DFT results

Formula	Case	Method	Remark	ΔE<sub>sol</sub> (host + rutile TiO<sub>2</sub> → doped host + monoclinic HfO<sub>2</sub>) [eV per Ti]
M-phase (P21/c) Hf<sub>0.5</sub>Zr<sub>0.5</sub>O<sub>2</sub> (-111) film with 6 layers of metal ions and vacuum on both sides	Hf and Zr in alternate planes, with 2 H2O taken up on each face, doped with 1 Ti for Hf per 44 Å² cell, dopants in the middle layers	r2SCAN on r2SCAN+rVV10 geometries	not checked against measurements	0.346
freestanding HfO<sub>2</sub> membrane with (111) faces and 6 cation layers, derived from the polar oIII polymorph (Pca2_1)	polar axis c, with 1 × (OH⁻ added on the positive face and H⁺ added on the negative face), doped with 1 Ti for Hf per 45 Å² cell, dopants in the outermost cation layer at the polarization's negative face	r2SCAN+rVV10	not checked against measurements	0.104